Computed values

We ran r2SCAN on r2SCAN+rVV10 geometries on a freestanding ZrO₂ membrane with (-111) faces and 6 cation layers, derived from the monoclinic P21/c polymorph (bare, defects per 44 Å²: 2 La on Zr and 1 V_O, dopant position: cation layer 2 (surface = 1)) (remark: the same calculation in r2SCAN+rVV10 missed its lab check; includes a move of the O vacancy to the surface) and found that its segregation energy from the film's middle (negative if favorable) is -0.344 eV per La.